Compound	Symmetry	Case	Functional	Remark	A_iso(³¹P) [MHz]	Axial hyperfine parameter b of phosphorus-31 (with A∥ = a + 2b) [MHz]
zinc-blende GaP	F-43m	interstitial H, charge 0, spin 1/2, about C3v symmetry, nucleus: P with 1 H at 1.50 Å and 4 Ga at 2.38 to 2.63 Å, 2.63 Å from the atom with the most spin	HSE	this charge is never the stable one; the isotropic part lacks core polarization	136	-16.1